compound  case  functional  remark  per-atom dissociation energy of the supported cluster into isolated adatoms [eV]  energy to remove one atom from the cluster as an isolated adatom [eV]  energy to split into supported clusters of 2 and 2 atoms [eV]
4-atom Sn cluster on θ-TaN(0001) terminated by one monolayer of NH in the next N positions  most stable configuration found, no reaction with the surface  PBEsol  the same calculation in r2SCAN+rVV10 missed its lab check; an idealized termination  -0.13  0.72  1.18